Simulation summary

Ca3Ni2Sn4 (space group C2/m) / GGA-PBEsol / lowest optical-branch frequency at the BZ center (negative for an imaginary mode) 47.97 cm-1
Au5Cu4Ga2 (space group C2/m) / GGA-PBEsol / lowest optical-branch frequency at the BZ center (negative for an imaginary mode) 38.41 cm-1
tetragonal PdAl4Si (space group No. 141) / GGA-PBEsol / lowest optical-branch frequency at the BZ center (negative for an imaginary mode) 127.8 cm-1
tetragonal RuNbO4 (space group No. 113) / GGA-PBEsol / lowest optical-branch frequency at the BZ center (negative for an imaginary mode) 137.0 cm-1
rhombohedral K4ZnSb2 (space group No. 166) / MACE-MPA-0 (machine-learned potential) / lowest optical-branch frequency at the BZ center (negative for an imaginary mode) 27.73 cm-1
Sc7Co2Se2 (space group Imm2) / GGA-PBEsol / lowest optical-branch frequency at the BZ center (negative for an imaginary mode) 75.42 cm-1
LaAgSeTe (space group R-3m) / SevenNet-0+D3(BJ) (machine-learned potential) / lowest optical-branch frequency at the BZ center (negative for an imaginary mode) 20.14 cm-1
monoclinic KSnH (space group No. 11) / GGA-PBEsol / lowest optical-branch frequency at the BZ center (negative for an imaginary mode) 71.72 cm-1